A neutral carbon monovacancy in ScTi₂InC (#123) (30-atom cell, μ_i = μ_i(pure element)) was studied in r²SCAN+SOC (remark: doubtful: it includes the strain energy of another functional's geometry), where its defect formation energy equals 3.13 eV. A neutral indium monovacancy (9-fold site) in Ni₃AuIn₂ (#187) (36-atom host supercell) was studied in r²SCAN+rVV10, where its density of states within about 0.4 eV of the Fermi level equals 0.823 states/eV per atom. Within TM, Zr₆V₅BiC₂ (#8) (close dopant pair) (remark: doubtful: it includes the strain energy of another functional's geometry) is found to have an interaction energy of the pair (negative for attraction) of 0.140 eV. BaGa₂B₂O₇ (#155) was studied in r²SCAN, where its lattice constant a equals 5.045 Å, its lattice constant c equals 25.67 Å, its density equals 3.614 g/cm³, its mean distance to the nearest neighbour equals 1.580 Å and its mean distance from Ga to its 4 nearest neighbours equals 1.832 Å. Within r²SCAN+SOC, a (100)-oriented surface of Cu₂CdSiS₄ (#121) (13.5 Å thick) is found to have an electron affinity of 5.08 eV. Within rev-vdW-DF2, Re substituting for Al (site 1 of 2) in CaAl2O4 (P21/m) (1 in 8) (remark: doubtful: it includes the strain energy of another functional's geometry) is found to have a substitution energy of 7.44 eV. Within HSEsol, a sheet of Hf₂TaS₅Te (#8) (thickness of 2 layers) is found to have a calculated band gap of 0.00 eV. Within HSE06, scheelite-type PrAsO₄ is found to have a largest spin moment on one atom of 1.889 μB. Within LAK, CaPb₄S₅ (#71) is found to have a mean electron mass of 0.32 electron masses. LiAgHgSiSe₄ (#7) was studied in PET-MAD-S 1.6 (machine-learned potential), where its energy of formation equals -0.59 eV per atom. A neutral Ti-on-Ga antisite in Ti3GaC (Cmmm) (30-atom cell, from the pure elements) was studied in r²SCAN+D3(BJ), where its defect formation energy equals 1.32 eV. La₃LuAl₄O₁₂ (#229) was studied in r²SCAN, where its volume equals 10.6 Å³ per atom. Within r²SCAN-L, Zr₃Pd₂Zn₇ (#12) is found to have a density of states within about 0.4 eV of the Fermi level of 0.832 states/eV per atom. Within PBEsol, Mg substituting for In in Ag5ZnIn (P4/mmm) (1 in 4) is found to have a density of states within about 0.4 eV of the Fermi level of 0.316 states/eV per atom. Within HSE06, Ra4Mg4SbP3H4 (P3m1) is found to have a volume of 23.7 Å³ per atom. HgCoC4N4S4 (I-4) was studied in TASK, where its largest spin moment on one atom equals 2.683 μB.